rhombohedral Ge$_{3}$C [R3m], -2.25% strain along [11$\bar{2}$0], no Poisson relaxation / optB88-vdW / density of states within about 0.2 eV of the Fermi level 0.147 states/eV per atom
tetragonal Mn$_{2}$FePb intermetallic [P4/mmm] / LDA / calculated band gap 0.00 eV
rhombohedral MgCdZn$_{2}$Te$_{4}$ (magnesium cadmium zinc telluride) [R3m] / PBEsol / volume 30.7 Å³ per atom
chalcopyrite CuAlS$_{2}$ / TM / formation energy -0.79 eV per atom